Q: What does r2SCAN give for MnW4Nb5 (P4/mmm, no. 123)?
A: The magnetic moment on the manganese atom is 2.57 μB.

Task: estimate the r2SCAN result for PdMg2Li3O6 (C2/m, no. 12).
Answer: magnetic moment on the palladium atom 0.27 μB

Q: What does r²SCAN+rVV10 give for CsZn2NpCl8 (R-3)?
A: The magnetic moment on the neptunium atom is 3.70 μB.

Task: estimate the r²SCAN+U result for Pu3CrTl2O12 (C2/m, no. 12).
Answer: magnetic moment on the chromium atom 2.28 μB

Task: estimate the r²SCAN+rVV10 result for CrAlS3 (Cmc21, no. 36).
Answer: magnetic moment on the chromium atom 2.76 μB

Task: estimate the r2SCAN result for CaMnNiP2 (I-4m2).
Answer: magnetic moment on the calcium atom 0.03 μB, magnetic moment on the manganese atom 3.16 μB, magnetic moment on the nickel atom 0.12 μB and magnetic moment on the phosphorus atom -0.07 μB

Q: What does r2SCAN give for Pd6Co2Fe (C2/m, no. 12)?
A: The magnetic moment on the iron atom is 3.34 μB and the magnetic moment on the cobalt atom is 2.22 μB.

Task: estimate the r2SCAN result for ZnY3N (Cmcm, no. 63).
Answer: magnetic moment on the zinc atom -0.07 μB

Q: What does r²SCAN+U give for CeAgRb2Br6 (P21/c, no. 14)?
A: The magnetic moment on the cerium atom is 1.01 μB.

Q: What does r²SCAN+rVV10 give for Pt(SO4)2 (P21/c)?
A: The magnetic moment on the platinum atom is 0.21 μB.

Task: estimate the r2SCAN result for GdRbCs2F6 (Fm-3m, no. 225).
Answer: magnetic moment on the gadolinium atom 6.83 μB

Task: estimate the r2SCAN result for LaSr8 (I4/mmm, no. 139).
Answer: magnetic moment on the lanthanum atom 0.83 μB

Task: estimate the r2SCAN result for GaNi14Mo (P4/mmm, no. 123).
Answer: magnetic moment on the molybdenum atom -0.06 μB

Task: estimate the r2SCAN result for LiMgCdF6 (P42nm).
Answer: magnetic moment on the cadmium atom 0.18 μB

Task: estimate the r2SCAN result for Eu(BH4)2 (Pbcn).
Answer: magnetic moment on the europium atom 6.75 μB

Task: estimate the r2SCAN result for AlY3 (P63/mmc, no. 194).
Answer: magnetic moment on the yttrium atom 0.28 μB and magnetic moment on the aluminum atom -0.07 μB

Q: What does r²SCAN+rVV10 give for NpNa2RbCl6 (R3, no. 146)?
A: The magnetic moment on the neptunium atom is 3.70 μB.

Task: estimate the r2SCAN result for Fe4V (I4/m, no. 87).
Answer: magnetic moment on the vanadium atom -1.64 μB and magnetic moment on the iron atom 2.63 μB

Task: estimate the r²SCAN+U result for MoSrCsF6 (Imma, no. 74).
Answer: magnetic moment on the molybdenum atom 1.71 μB

Task: estimate the r²SCAN+U result for SrCrP2O8 (C2/m, no. 12).
Answer: magnetic moment on the chromium atom 1.78 μB

Task: estimate the r2SCAN result for Li5CmO5 (C2/m, no. 12).
Answer: magnetic moment per Cm site 4.93 μB

Q: What does r²SCAN+rVV10 give for Y7Cs2CBr18 (R-3, no. 148)?
A: The magnetic moment on the carbon atom is -0.06 μB.

Q: What does r2SCAN give for Pt2PdRh9 (P4/mmm, no. 123)?
A: The magnetic moment on the palladium atom is 0.28 μB and the magnetic moment on the platinum atom is 0.07 μB.

Q: What does r²SCAN+U give for PdNiSrO4 (Imma, no. 74)?
A: The magnetic moment on the nickel atom is 1.69 μB.